Simulation summary

r²SCAN+rVV10 gives Mg$_{9}$SiSb$_{2}$N$_{2}$ [P$\bar{3}$m1, No. 164] a density of 3.55 g/cm3, a signed distance to the hull of all other phases (positive above) of 46 meV atom⁻¹ and an energy of cohesion of 3.15 eV/atom.
r2SCAN predicts that CoMnP$_{2}$ [Pmn2$_{1}$, No. 31] has a density of 6.26 g/cm3, a signed distance to the hull of all other phases (positive above) of 69 meV atom⁻¹, an energy of cohesion of 4.20 eV/atom and a density of states at the Fermi level of 0.62 per eV per atom.
r2SCAN gives AlHf3N5 [Pm] a density of 9.25 g/cm3, a signed distance to the hull of all other phases (positive above) of 105 meV atom⁻¹ and an energy of cohesion of 6.90 eV/atom.
r²SCAN+rVV10 gives Cu3As2 [R-3m] a density of 7.05 g/cm3, a signed distance to the hull of all other phases (positive above) of 98 meV atom⁻¹, an energy of cohesion of 3.61 eV/atom and a density of states at the Fermi level of 0.37 per eV per atom.
r²SCAN+rVV10 predicts that Bi$_{4}$Pd$_{3}$Rh$_{2}$ [Cmcm, No. 63] has a density of 12.28 g/cm3, a signed distance to the hull of all other phases (positive above) of 18 meV atom⁻¹, an energy of cohesion of 4.14 eV/atom and a density of states at the Fermi level of 0.55 per eV per atom.
r2SCAN gives Ni$_{2}$Zr$_{5}$Th [P2$_{1}$/m, No. 11] a density of 7.91 g/cm3, a signed distance to the hull of all other phases (positive above) of 49 meV atom⁻¹, an energy of cohesion of 5.64 eV/atom and a density of states at the Fermi level of 0.98 per eV per atom.
r2SCAN gives MnTi$_{6}$Sb [Pm$\bar{3}$, No. 200] a density of 5.55 g/cm3, a signed distance to the hull of all other phases (positive above) of 11 meV atom⁻¹, an energy of cohesion of 4.48 eV/atom and a density of states at the Fermi level of 1.09 per eV per atom.
r²SCAN+U predicts that CuPd2O3 [Cmme] has a density of 7.52 g/cm3 and a density of states at the Fermi level of 0.053 per eV per atom.
r2SCAN gives Sc2SnO5 [P21/c] a density of 5.29 g/cm3, a signed distance to the hull of all other phases (positive above) of 47 meV atom⁻¹ and an energy of cohesion of 6.26 eV/atom.
r2SCAN predicts that BePN$_{2}$ [C2/m, No. 12] has a density of 2.98 g/cm3, a signed distance to the hull of all other phases (positive above) of 103 meV atom⁻¹ and an energy of cohesion of 5.09 eV/atom.
Measurements on Fe2O(SO4)2·8H2O (P-1) find a density of 2.28 g/cm³ (hohmannite, X-ray cell). r²SCAN+U+rVV10 gives hohmannite (Fe2O(SO4)2·8H2O) [P-1] a density of 2.35 g/cm3 and a signed distance to the hull of all other phases (positive above) of 4 meV atom⁻¹.
r2SCAN predicts that MoMg$_{3}$ [Cmcm, No. 63] has a density of 3.62 g/cm3, a signed distance to the hull of all other phases (positive above) of 374 meV atom⁻¹, an energy of cohesion of 2.32 eV/atom and a density of states at the Fermi level of 0.38 per eV per atom.